| formula | space group | functional | result |
|---|---|---|---|
| cubic Laves phase Rh2Ho(3 3 1) surface | - | r2SCAN | work function 3.55 eV |
| LaPdCu | P-62m | r2SCAN | shear modulus 22 GPa; Young's modulus 61 GPa |